r²SCAN gives the Σ31 (7-32)[11-2] symmetric tilt grain boundary in diamond-cubic Si (remark: not checked against measurements) a W_sep (perfect crystal, cleaved on the boundary planes) of 3.24 J/m².
r²SCAN gives the Σ59 (553)[1-10] symmetric tilt grain boundary in diamond-cubic Ge (remark: not checked against measurements) a W_sep (perfect crystal, cleaved on the boundary planes) of 2.49 J/m².
r²SCAN gives the Σ7 (41-50)[0001] symmetric tilt grain boundary in hcp Zr (remark: not checked against measurements) a W_sep (perfect crystal, cleaved on the boundary planes) of 3.72 J/m².
r²SCAN gives the (43-74) twin boundary in A3 Ru (remark: not checked against measurements) a W_sep (perfect crystal, cleaved on the boundary planes) of 7.07 J/m².
r²SCAN gives the Σ33(225)[1-10] symmetric tilt GB in bcc Ta (remark: not checked against measurements) a W_sep (perfect crystal, cleaved on the boundary planes) of 5.84 J/m².
r²SCAN gives the (-112) twin boundary in monoclinic ZrO2 (remark: not checked against measurements) a W_sep (perfect crystal, cleaved on the boundary planes) of 3.01 J/m².
r²SCAN predicts that the Σ17 (223)[1-10] symmetric tilt grain boundary in fcc Ag (remark: not checked against measurements) has a W_sep (perfect crystal, cleaved on the boundary planes) of 2.01 J/m².
r²SCAN predicts that the rutile TiO2 (111)[1-10] symmetric tilt grain boundary (remark: not checked against measurements) has a W_sep (perfect crystal, cleaved on the boundary planes) of 3.43 J/m².
r²SCAN gives the (701)[010] symmetric tilt grain boundary in β-Sn (remark: not checked against measurements) a W_sep (perfect crystal, cleaved on the boundary planes) of 0.93 J/m².
r²SCAN gives the (334) symmetrical tilt grain boundary with a Σ17 misorientation about [1-10] in face-centred cubic gold (remark: not checked against measurements) a W_sep (perfect crystal, cleaved on the boundary planes) of 1.83 J/m².
r²SCAN predicts that the Σ9 (114)[1-10] symmetric tilt grain boundary in bcc Fe (remark: not checked against measurements) has a W_sep (perfect crystal, cleaved on the boundary planes) of 5.13 J/m².
r²SCAN predicts that the Σ37 (743)[-111] symmetric tilt grain boundary in bcc Nb (remark: not checked against measurements) has a W_sep (perfect crystal, cleaved on the boundary planes) of 4.99 J/m².
r²SCAN predicts that the Σ3 (11 11 -7)/(-1 -1 17)[1-10] asymmetric tilt grain boundary in fcc Al (remark: not checked against measurements) has a W_sep (perfect crystal, cleaved on the boundary planes) of 2.11 J/m².
r²SCAN gives the Σ29 (520)[001] symmetric tilt grain boundary in fluorite CoSi2 (remark: not checked against measurements) a W_sep (perfect crystal, cleaved on the boundary planes) of 4.67 J/m².
r²SCAN predicts that the (013) twin boundary in monoclinic HfO2 (remark: not checked against measurements) has a W_sep (perfect crystal, cleaved on the boundary planes) of 3.59 J/m².
r²SCAN gives the Σ13 (320)[001] symmetric tilt grain boundary in rutile SnO2 (remark: not checked against measurements) a W_sep (perfect crystal, cleaved on the boundary planes) of 3.78 J/m².